Formula & Space group & System & Theory & Remark & Surface energy σ [J/m²] & experiment \\
\hline
orthorhombic NaBF₄(001) surface & - & 13.7 Å thick & CHGNet 0.3.0+D3(BJ) (machine-learned potential) & - & 0.25 & - \\
bronze-phase TiO₂(110) surface & - & 3.6 Å thick & MACE-MPA-0 (machine-learned potential) & - & 0.48 & TiO2 (rutile, P42/mnm): mean surface energy 2.2 J/m² (calorimetry) \\
w-BN(11-20) surface & No. 186 & 5.1 Å thick & PBEsol & doubtful: it includes the strain energy of another functional's geometry & 2.42 & - \\
hcp Fe & P63/mmc & (0001) surface, 7.7 Å film & EAM (force field) & - & 2.27 & Fe (phase not stated): mean surface energy 1.95 J/m² (crystal-vapor) \\